Q: What does PBE give for ZrS2 in P42/nmc?
A: The atomic volume is 20.8 Å3/atom.

Q: What does PBEsol give for CrMoN2 in P-3m1, No. 164 (ordered, space group P-3m1, 62% unlike pairs) (remark: doubtful: the cells may differ in a second way, such as a distortion that only some of them made, so their differences needn't come from the stated change)?
A: The atomic volume is 8.9 Å3/atom.